DFT results

Calculations on Cu2Ca3O4I2 in #139 with r2SCAN+rVV10 yield an E_f of -2.0 eV atom⁻¹.
Calculations on Se on Mo's site in Mo2Se3S in P3m1 (site 1b at 1/3 2/3 0.49, in the growth that favours it most) with r2SCAN+rVV10 with HSE06 band edges (remark: further charges may be stable) yield a formation energy (E_F = E_g/2) of 3.27 eV.
Calculations on the (100) surface of YCuS2 in Pnma (ending in S over Y, from the bulk band edges) with DFT-HSE06 yield a VBM depth below vacuum of 6.2 eV.
With DFT-r2SCAN, we obtain for the (010) surface of Mn5Co6Ga in Cmmm (ending in Mn2Co2 over Mn2Co2 and, on the other side, ending in MnCo2Ga over Mn2Co2) a mean specific surface energy of 2.18 J/m2 and a mean direction-averaged surface stress (tensile positive) of -0.9 N/m.
Calculations on a Ga-on-Ca antisite in Ga2Ca3N4 in #15 (Wyckoff position 4e at (0, 0.1, 0.25)) with r2SCAN with HSE06 band edges yield a number of unpaired spins in charge state +1 of 0.00, a number of unpaired spins in charge state 0 of 1 and a number of unpaired spins in charge state -1 of 0.00.
With DFT-r2SCAN, we obtain for the (101) surface of Au2SrO4 in #88 (terminated by a half-occupied layer of Au over Sr) a displacement of surface gold atoms away from the middle of the slab of -0.38 angstrom.
With r2SCAN+U, we obtain for the (110) surface of Mn3Cu2O8 in #12 (terminated by O over O and Cu) a displacement of surface oxygen atoms away from the middle of the slab of 0.10 angstrom.
With DFT-r2SCAN, we obtain for the (101) surface of Pt3NiMg4 in #139 (terminated by a half-occupied layer of Ni over Mg) a half the trace of the surface stress tensor (tensile positive) of 1.4 N/m.
Calculations on the (001) surface of Al4IrGe in #141 (terminated by a half-occupied layer of IrGe over 4 Al) with DFT-r2SCAN yield a surface energy per unit area of 1.7 J/m2.
With r2SCAN+rVV10 with HSE06 band edges, we obtain for F on O's site in Ba(OH)I in Pnma a FWHM at room temperature of the luminescence from hole capture by a centre of charge -1 of 0.57 eV.
With DFT-r2SCAN, we obtain for the (20-1) surface of CuCa2F8 in #12 (terminated by F over F and Ca) (remark: The electron affinity lies outside the usual range, so it may be wrong) a position of filled surface states above the valence band edge of 0.12 eV and a half the trace of the surface stress tensor (tensile positive) of 0.9 N/m.
With DFT-r2SCAN, we obtain for the (0001) surface of Ni2SrGe in #194 (terminated by a half-occupied layer of Sr over Ni) a half the trace of the surface stress tensor (tensile positive) of 0.4 N/m.
With DFT-HSE06, we obtain for P on Si's site next to interstitial C in 4H-SiC in P63mc a net magnetic moment of the defect with charge +3 of 0 μ_B, a net magnetic moment of the defect with charge +2 of 1 μ_B, a net magnetic moment of the defect with charge 0 of 1 μ_B and a net magnetic moment of the defect with charge -1 of 0 μ_B.
Calculations on a neutral Mg vacancy in AlB2-type MgB2 in P6/mmm (Mg-rich) with DFT-r2SCAN yield an unrelaxed defect formation energy of 2.80 eV.
Calculations on a N dopant on an O site in BaNaP3O9 in #19 (crystallographic site 4a located at 0.08, 0.4, 0.78) with DFT-HSE06 yield an acceptor level (0/−1) above E_v of 2.38 eV and an acceptor level (0/−1) below E_c of 5.08 eV.
Calculations on an As interstitial in Mg2SrAs2 in #164 with DFT-HSE06 (remark: further charges may be stable) yield a triple donor level (+3/+2) above E_v of 0.27 eV, a triple donor level (+3/+2) below E_c of 1.68 eV, a double donor level (+2/+1) above E_v of 0.39 eV, a double donor level (+2/+1) below E_c of 1.56 eV, a donor level (+1/0) above E_v of 1.03 eV and a donor level (+1/0) below E_c of 0.92 eV.